First-principles data

formula, symmetry, case, theory, remark, result
SnGe2O6, P42/mnm, "temperature: 300, grain: 20", HSE06 hybrid DFT, -, "lattice thermal conductivity along the c axis at 300 K (BTE, HSE06) 28.46 W/m-K"
ZnAlAsTe, Pmn21, -, G0W0 with the Wannier-Mott model (from r2SCAN), with the binding by the Wannier-Mott model, computed optical energy gap from BSE on top of G0W0 2.56 eV; energy of the lowest-lying direct excitonic state at the G₀W₀+BSE level 2.56 eV
Ni2FeF6, P21/c, -, r2SCAN+U, -, site magnetic moment (max.) 3.45 μB; saturation magnetisation μ_0M_s 0.00 T; E(lowest non-FM order) − E(FM) -20 meV per magnetic atom
Ag2Ni4MnFePd2(PO4)6, C2, -, r2SCAN+U, the magnetic order is undecided, magnetic moment 0.0 Bohr magnetons per atom
YZrB4, P6/mmm, -, r2SCAN meta-GGA, -, formation enthalpy -0.9 eV per atom
HfTaNb2C3N, P4/mmm, -, r2SCAN with the coupling to phonons, -, γ (r2SCAN) 14.67 mJ/(mol K²)
FeAuO2, P41212, -, "PBEsol+DMFT at 600 K with no U on the anions, paramagnetic, at long wavelengths", -, n(ω→0) from DMFT 2.22
BaSn5S6, Pmn21, -, r2SCAN+rVV10, -, ρ 4.95 g/cm^3; E_hull (compound itself excluded from the hull) 43 meV atom⁻¹; cohesive energy (E_coh) 3.99 eV per atom
BaLa4Ti4O15, P-3c1, -, r2SCAN meta-GGA, -, optical dielectric constant 5.58; lowest zone-center optical phonon frequency 46 cm^-1; wavenumber of the highest vibrational mode at the Brillouin zone center with TO–LO splitting 765 cm^-1; average polar-mode frequency ⟨ω⟩ 107 cm^-1
MgCdSb2, P212121, -, r2SCAN+rVV10, -, compression modulus 46 GPa
alpha-stannous oxide, -, "temperature: 900, bands: hse06, carriers: electrons, doping: 19", perturbation theory (r2SCAN), -, ε∞ used in AMSET 6.9
MnNbO4, P-1, -, r2SCAN+U, -, volume per atom 11 Å3/atom
AgGa2Si2As5, C2, -, r2SCAN meta-GGA, -, formation enthalpy -0.2 eV per atom
Ag2AuGe2Si3P6, I-42m, temperature: 300, "derived from AMSET without the carriers' screening of phonons (r2SCAN's bands fitted to HSE06's, with spin-orbit coupling), and from the phonons' Boltzmann equation (r2SCAN)", -, "dimensionless figure of merit at 900 K, optimized over hole concentration, with the phonon thermal conductivity scaled from 300 K 6.00"
rock-salt scandium monoselenide, -, -, r2SCAN meta-GGA, -, compression modulus 88 GPa
CdTi2O5, Cmcm, -, r2SCAN meta-GGA, without LO-TO splitting, highest phonon wavenumber at q = 0 (without LO–TO splitting) 737 cm^-1
Be3As2, I-42d, -, r2SCAN+rVV10, -, modulus of rigidity (G) 65 GPa; modulus of elasticity in tension 155 GPa
LiZnInAsP, P3m1, -, r2SCAN meta-GGA, -, ρ 4.83 g/cm^3; E_hull (compound itself excluded from the hull) 59 meV atom⁻¹; cohesive energy (E_coh) 2.83 eV per atom
Cu4Si2SeS5, P1, -, r2SCAN meta-GGA, -, "computed smallest direct band-gap energy Eg,dir 1.39 eV"
RbNb3Se3, P21/m, -, r2SCAN meta-GGA, -, lowest zone-center optical phonon frequency -25 cm^-1; highest zone-centre vibrational wavenumber excluding the longitudinal-optical (LO) shift 258 cm^-1
LiAgCdSnSe4, I-4, -, r2SCAN meta-GGA, -, volume per atom 27 Å3/atom
lithium tellurate, P4122, -, r2SCAN meta-GGA, -, modulus of rigidity (G) 46 GPa; modulus of elasticity in tension 115 GPa
CuCoO2 delafossite, -, temperature: 300, r2SCAN meta-GGA, -, "highest principal lattice thermal conductivity (LTC) at 300 K from an r2SCAN phonon BTE calculation 110.87 W/m-K; κL (avg., isotopically pure, 300 K, r2SCAN-BTE) 113.07 W/m-K; four-phonon (4ph) share of scattering among the phonons responsible for heat transport at 300 K from the Peierls–Boltzmann equation in r2SCAN 11.4 %; phonon mean free path at 50% cumulative lattice thermal conductivity at 300 K (BTE, r2SCAN) 132.6 nm; lattice contribution to the thermal conductivity along a at 300 K (Boltzmann transport, r2SCAN functional) 110.25 W/m-K; lattice thermal conductivity along the b axis at 300 K (BTE, r2SCAN) 110.25 W/m-K"
LiHf3AlC4, R3m, (10-17) surface plane, r2SCAN meta-GGA, -, surface energy γ 1.6 J m-2